Simulation summary

compound, symmetry, case, method, computed electronic band gap [eV]
brownmillerite-type Sr₂In₂O₅, -, -1% uniaxial deformation along [001], DFT-LDA, 0.8
AuAg3, Pmmn, +1.2% uniaxial strain along [010], revPBE+D3(BJ), 0.0
I5 K2 Na3, I4/mmm, -, DFT (PBEsol), 3.5
O6 Sc1 Sr2 Ta1, C2/c, "biaxial ε_∥ = +1.5%, (001) plane", DFT (PBE), 3.5
In2GaPSb2, Imm2, -, DFT (PBEsol), 0.0
Ge1 O7 Sc2 Si1, Cm, "biaxial ε_∥ = +0.8%, (010) plane", DFT (PBE), 4.4
B2 CuZr, -, +0.5% uniaxial deformation along [110], DFT (PBE), 0.0
Hf3 N8 Si3, R3, -, PBE0@PBE, 4.8
SnHf2O6, C222, -, DFT (PBE), 3.7
TeMoO6, P4/mbm, -, DFT (r2SCAN), 0.6
Ge3 W5, P6₃/mcm, -, DFT (PBE), 0.0
Ge2 Si4 W3, Cm, "+2.25% equibiaxial strain in (001), other strain components zero", DFT (r2SCAN), 0.0